[vdW-DF2] Li2PdBr6 (P-31m): ΔHf = -1.15 eV/atom
[MS-PBEl] monoclinic CaY₃Zr₂N₆ (calcium yttrium zirconium nitride) (C2/m) (remark: doubtful: it includes the strain energy of another functional's geometry): ΔHf = -1.60 eV/atom
[N12] tetragonal Sc₈Co₃Au₃Cu₂ intermetallic (I4/mmm) (remark: doubtful: it includes the strain energy of another functional's geometry): ΔHf = -0.39 eV/atom
[DFT-PBEsol] orthorhombic PtAg₂Hg₂Cu₃ intermetallic (Pmmm): ΔHf = 0.05 eV/atom
[DFT-HSE06] CaAg2GeSi (I4mm) (remark: doubtful: it includes the strain energy of another functional's geometry): ΔHf = -0.26 eV/atom
[MS-PBEl] Y3Ag3Si2Ge (P-62m) (remark: doubtful: it includes the strain energy of another functional's geometry): ΔHf = -0.67 eV/atom
[r2SCAN+D3(BJ)+SOC] tetragonal Ca₃La₄ intermetallic (I4/mmm) (remark: doubtful: it includes the strain energy of another functional's geometry): ΔHf = 0.03 eV/atom
[DFT-r2SCAN] monoclinic Sc₂CuGe₂ (scandium copper germanide) (C2/m): ΔHf = -0.75 eV/atom